DFT results

At the r²SCAN level, interfacial W at coincident Ru(0001)/w-AlN(000-1) (N-terminated) (one solute atom per 0.76 nm², with AlN strained 0.5% and 0.5% to fit a 4:3 surface-cell match at 30° rotation) (remark: not checked against measurements; an idealized interface, with no sites tried inside the AlN) shows a min E_seg vs. substitutional solute in bulk Ru (E_seg < 0: segregation favored) of -0.46 eV.
According to r2SCAN-D4//PBE0-D3(BJ), the gas-phase reaction SiCl3OCH(CH2N(CH3)2)(CH3) → CH3N(CH2)CH3 + SiCl3OCHCH3 (remark: not checked against measurements) has a reaction enthalpy Δ_rH at T = 298 K of 303.2 kJ mol⁻¹.
At the r2SCAN + Landauer transport level, Si substituting for Ru at the Σ7 (321)[-111] symmetric tilt grain boundary in CsCl-type RuAl (3.0 solute atoms per nm²) (remark: this method missed its lab check on pure metals' clean boundaries; the solute changed the boundary's structure; may not be converged) shows a Δγ_GB (specific resistance change from the clean GB) of 0.66 fΩ m², a RA of 1.78 fΩ m², a mean reflection coefficient for electrons of 70.8 % and an area-normalised Landauer conductance, G/A of 0.3990 ×10¹⁵ S/m².
According to PW6B95-D3(BJ)//ωB97X-D3(BJ), the gas-phase reaction Al(CH3CH(CH3)O)(CH3)2 + SiH3OH → Al(CH3CH(CH3)O)(OSiH3)(CH3) + CH4 (second reactant: a molecular model of a lone silanol, in its smallest model; surface modeled: silica) (remark: not checked against measurements) has a Δ‡H at 298 K (singlet PES, referenced to separated reactants) of -20.6 kJ mol⁻¹.
At the rev-vdW-DF2 level, the reaction CH3CH2C(O)CCHC* → CH3CHC(O)CCHC* + H* on Mo(110) (remark: this method missed its lab check) shows a transition-state energy relative to the adsorbed reactant of 0.67 eV.
At the HSE06 level, B-doped wurtzite Ga0.75Sc0.25N with B on 16.7% of cation sites (σ = 0, monodomain, single SQS configuration, Ga28Sc12B8N48) (remark: not checked against measurements) shows a piezoelectric tensor element e33 of 1.52 C/m2, a piezoelectric tensor element e31 of -0.58 C/m2, a piezoelectric tensor element e15 of -0.20 C/m2 and an e31,eff of a substrate-clamped thin film of -1.27 C/m2.
According to rev-vdW-DF2, a 5-atom Ru cluster on Si(111), with one CH3 on each top Si atom (lowest form found, unreacted with the surface) (remark: the same calculation in r2SCAN+rVV10 missed its lab check) has an E_f/atom, referenced to the bulk metal of 3.34 eV and a binding energy per atom relative to free atoms (positive = bound) of 3.82 eV.
According to r²SCAN, a Ga atom (bonded to 5 O; to 4 O without the defect; 2.71 Å from the defect) at interstitial H (charge -1; as a hydroxyl; nearest metals Zn at 2.5 Å, Zn at 2.5 Å, Zn at 2.6 Å, Ga at 2.7 Å and In at 2.8 Å) in amorphous In-Ga-Zn oxide (In:Ga:Zn = 1:1:2) (remark: not checked against measurements; a learned potential made the glass; metals trap two of the electrons, and in HSE06 such forms are almost never as stable as charge +1; includes a lasting rearrangement of the glass; without the cell's charged background, about 0.2 eV higher per unit of positive charge; with the core hole its sign may differ) has an initial-state chemical shift of the Ga 1s binding energy from its mean in the defect-free film of -0.12 eV and a Ga 1s BE shift (initial state only, same atom, defective minus pristine) of -0.09 eV.
At the optB88-vdW//r2SCAN+rVV10 level, the reaction N-H* + Ru(EtCp)(dmpd) → N-Ru(EtCp)* + Hdmpd (Ru(EtCp)(dmpd) = (2,4-dimethylpentadienyl)(ethylcyclopentadienyl)ruthenium) at a full inhibitor layer of butanal (bound by butanal → C4H8O*; 0.9 per nm²) on a-Si3N4 slab terminated by NH2 (4.3 nm⁻²) and NH (4.3 nm⁻²) (1.16 nm² surface unit cell) (remark: not checked against measurements; crowded by its periodic images; from a constrained structure, not a true saddle; its edge-sharing tetrahedra may be unusually reactive; one patch of a glass that a learned potential made; the slab has a lower form) shows a reaction barrier from the adsorbed state of 1.48 eV.
According to r²SCAN, Al-substituted polar orthorhombic ZrO2 with Al on 6.25% of cation sites and 1.56% of the O sites vacant to compensate it ((001) thin film under -2% epitaxial strain, equal biaxial, one Zr30Al2O63 SQS supercell, single-domain, Cartesian 1 along the longest lattice vector of the polar cell, 3 along +P with fluorite as the zero of polarization) (remark: not checked against measurements) has an elastic modulus C44 of 64 GPa, an elastic modulus C55 of 57 GPa and an elastic modulus C66 of 107 GPa.
According to ωB97X-D3(BJ), gaseous PbOF2⁻ (doublet, anion of: difluorooxolead) has a zero point energy (ZPE) of 0.107 eV.
According to HSE06 ΔSCF on r2SCAN+rVV10 geometries, an S atom (in C2H5S; bonded to C, and to Zr of the surface; accepting 2 H bonds from O) of reacted EtSH (split into C2H5S (on Zr) and H (on O)) on hydroxylated monoclinic ZrO2 (-111) facet with 4.5 μ-OH groups per nm² (0.75 nm⁻² coverage) (remark: not checked against measurements; other products may be lower) has a shift in sulfur 2p3/2 binding energy from that of sulfur bonded to hydrogen and carbon in ethanethiol vapour of -3.17 eV.
At the optB88-vdW//r2SCAN+rVV10 level, the reaction C5H9O2* + H2O → tBuCOOH + OH* at a full inhibitor layer of pivalic acid (bound by tBuCOOH → C5H9O2* + ½ H2; 3.4 per nm²) on clean (111) surface of copper (1.48 nm² surface unit cell) (remark: r2SCAN+rVV10 missed its lab check on layers' densities and losses) shows a ΔE_r for forming the adsorbed products from the non-interacting reactants of -0.31 eV, a reaction energy between isolated reactants and isolated products of 0.77 eV and an energy cost of desorbing the volatile by-product of 1.07 eV.
At the r²SCAN level, an O atom (bonded to 3 Ga; 2.45 Å from the defect) at an O vacancy (charge 0; the missing O was bonded to 3 Ga; nearest metals Ga at 1.5 Å, Ga at 1.6 Å, Ga at 2.5 Å, Ga at 3.3 Å and Ga at 3.3 Å) in Ga2O3 with an amorphous structure (remark: not checked against measurements; a learned potential made the glass; with the core hole its sign may differ) shows an initial-state chemical shift of the O 1s binding energy from its mean in the defect-free film of 0.34 eV and an O 1s BE shift (initial state only, same atom, defective minus pristine) of 0.36 eV.
At the r2SCAN with half a core hole level, the mean spectrum of 32 random O atoms in amorphous In-Ga-Zn oxide (In:Ga:Zn = 2:1:1) (defect-free, 1 eV broadening, energy scale calibrated to ZnO's measured peak) (remark: such values missed their lab check; a learned potential made the glass) shows an O K-edge onset energy (σ = 0.25 Mb) of 531.54 eV, an O K-edge absorption centroid position in the 528–548 eV window of 538.63 eV, an O K-edge XAS peak position (1st of 2 peaks) of 533.6 eV and an O K-edge absorption peak energy (2nd of 2 peaks) of 538.0 eV.
At the RPBE-D3//r2SCAN+rVV10 level, XeF2 adsorbed on amorphous HfO2 with 6.7 OH per nm² (coverage 0.84 per nm², reacted: split into Xe (unbound) and 2 × F (on Hf), 2 Xe-F bonds opened) (remark: not checked against measurements; one small patch, and a learned potential made the glass; other products may be lower) shows an adsorption energy with surface reaction, referenced to the gas-phase molecule (exothermic negative) of -2.32 eV.
At the HSE06 level, an O vacancy with added F near the interface of amorphous HfO2 on amorphous InGaZn4O7 (1.0 Å into the amorphous HfO2 from interface 1) (remark: one site in one model; shallow levels aren't counted) shows a stable charge state q for any E_F in the a-InGaZn4O7 gap of 1 e.
At the r2SCAN+rVV10 with HSE06 band edges level, Cr on Ge's site in cristobalite-like GeSe2 (space group I-42d) (remark: less sure for a partly filled d or f shell; this method missed its lab check) shows a trap level E_t − E_v (1+/0) of 0.28 eV, a donor ionization energy (1+/0) of 2.09 eV, an acceptor ionization energy (0/1-) of 1.21 eV, a trap depth E_c − E_t (0/1-) of 1.17 eV, a trap level E_t − E_v (1-/2-) of 2.07 eV and a trap depth E_c − E_t (1-/2-) of 0.31 eV.
According to r2SCAN-D4//ωB97X-D3(BJ), the gas-phase dissociative ionization e⁻ + WCl2 → WCl + Cl⁺ + 2 e⁻ (remark: not checked against measurements; a ground state's spin is unsure) has a thermodynamic energy threshold E_thr at 0 K of 17.58 eV.
According to ωB97M-V//ωB97X-D3(BJ), the gas-phase dissociation Al(vinyl)Cl⁺ → Al(vinyl)⁺ + Cl (remark: not checked against measurements) has an energy of dissociation at 0 K of 4.41 eV.
According to ωB97M-V//ωB97X-D3(BJ), the gas-phase dissociative electron attachment e⁻ + GeH2(OH)2 → GeH2(OH)⁻ + OH (remark: not checked against measurements) has a thermodynamic energy threshold E_thr at 0 K of 2.69 eV.
At the transition-state theory on PBE0-D3(BJ) level, the gas-phase reaction ZrCl3(NMe2) → ZrHCl3 + MeN=CH2 (remark: not checked against measurements; the saddle lies below the separated products) shows a common logarithm of the unimolecular rate coefficient in the high-pressure limit (s⁻¹), 200 °C of -8.7, a common logarithm of the unimolecular rate coefficient in the high-pressure limit (s⁻¹), 300 °C of -4.6 and a common logarithm of the unimolecular rate coefficient in the high-pressure limit (s⁻¹), 400 °C of -1.9.
According to PBEsol + Boltzmann transport, OsAl(110) surface, CsCl prototype, beneath a thin TiN film quenched from the melt (43×10¹⁸ atoms/m² layer, arithmetic mean of 2 samples, lateral supercell area 102 Å²) (remark: the same calculation in r2SCAN missed its lab check on pure metals; a learned potential made the layer; the bare face reconstructs in this cell; so thin a layer can crystallize, which makes the result depend on the cell) has a diffusivity of surface scattering, 1 - p (0 if perfectly specular) of 0.627, a (ρ_film − ρ_0)·t/2 for a thick film with two identical surfaces, averaged over current directions of 6.80 μΩ cm nm, a surface-scattering contribution to the resistivity–thickness product per surface, thick-film limit, current along [001] of 2.55 μΩ cm nm and a surface-scattering contribution to the resistivity–thickness product per surface, thick-film limit, current along [1-10] of 11.09 μΩ cm nm.
According to rev-vdW-DF2, CH3CHCHC* decomposition to CH2CHCHC* + H* on the Si termination of C49-TiSi2(021) in the a < c < b cell setting (remark: not checked against measurements) has a ΔE_rxn (species adsorbed separately) of 0.04 eV.
According to r²SCAN, an O atom (bonded to 1 In, 1 Ga and 1 Zn; 2.27 Å from the defect) at interstitial H (charge +1; as a hydroxyl; nearest metals Zn at 2.2 Å, Ga at 2.3 Å, In at 2.4 Å, In at 2.6 Å and Zn at 2.7 Å) in InGaZnO4 with an amorphous structure (remark: such values missed their lab check; a learned potential made the glass) has a nuclear quadrupole coupling constant C_Q of ¹⁷O of 4.42 MHz and an EFG asymmetry parameter η of 0.44.
According to B3LYP-D4/C-PCM with no outer waters, the neutral complex [AsCl3] in water (three-coordinate pyramidal, singlet) has a bond length d(As-Cl) of 2.233 Å.
According to r²SCAN, a Ga atom (bonded to 5 O; to 4 O without the defect; 3.66 Å from the defect) at interstitial H (charge -1; as H on metal; nearest metals Ga at 1.6 Å, Zn at 1.7 Å, Ga at 2.5 Å, Ga at 3.0 Å and In at 3.0 Å) in amorphous phase of In-Ga-Zn-O with 2:3:1 cation stoichiometry (remark: such values missed their lab check; a learned potential made the glass; usually not the lowest form at this charge; includes a lasting rearrangement of the glass) has a ⁷¹Ga quadrupole coupling C_Q (eQV_zz/h) of 27.0 MHz and an EFG asymmetry parameter η of 0.54.
According to HSE06 on r2SCAN geometries, Bi interstitial in hydrogenated amorphous silicon carbonitride (a-SiCN:H, 39 at.% H) (+3 charge state, Fermi level at the middle of the gap, averaged over supercells using the most stable site in each) (remark: not checked against measurements; the glass is a bond-switching model; the glass settled further in some cells) has a solution energy relative to a free bismuth atom of 4.33 eV.
According to PBE0-D3(BJ)/SMD//B3LYP-D4, the cleavage of the Si–O bond by H3PO4 in water for the SiF3-OSi(OH)F2 cluster model of SiO2 (1 M etchant, 3 more waters treated explicitly, associative channel, distinct from the lowest-lying path found) (remark: this method missed its lab check; the vibrations don't confirm a saddle) has a Gibbs free energy barrier at 25 °C (largest rise from the reactants or any preceding minimum) of 62.7 kJ mol⁻¹.
At the CCSD(T)//ωB97X-D3(BJ) level, the gas-phase dissociative electron attachment e⁻ + GeOCl → GeO + Cl⁻ (remark: not checked against measurements) shows a thermodynamic energy threshold E_thr at 0 K of -2.28 eV.
At the r²SCAN level, F_As in ZB gallium arsenide (charge +2, atom: F with 2 Ga at 2.06 to 2.07 Å, part of the defect) shows a ground-state Bader charge of F of -0.76 e.
According to RPBE ΔSCF on r2SCAN+rVV10 geometries, a C atom (in C5MoO5; bonded to O and Mo, and to Co of the surface) of reacted Mo(CO)6 (split into C5MoO5 (on Co) and CO (on Co)) on bare Co(0001) (coverage 1.19 per nm²) (remark: not checked against measurements; other products may be lower) has a chemical shift ΔE_b of the C 1s photoelectron line after adding the work function of the surface without adsorbates, taking C attached to O and Mo in gas-phase Mo hexacarbonyl as zero of -2.80 eV.